First-principles data

When GeSi5(11-20) (P3m1, No. 156) (5.9 Å film, hydrogen-capped) is calculated with DFT (PBE), the distance between the film's outermost nuclei other than H is 3.923 Å and the shortest distance between two atoms other than H is 2.352 Å. When RuNiGeSi(001) (P2_1, No. 4) (14.1 Å film) is calculated with DFT (PBEsol), the surface energy is 1.90 J/m2.